Calculated properties

## InTiSnCl6 [C2]
HSE06 results
calculated least direct gap: 2.61 eV
calculated band gap with spin-orbit coupling: 2.44 eV

## AgF3 [Pnma]
HSE06 results
calculated least direct gap: 2.35 eV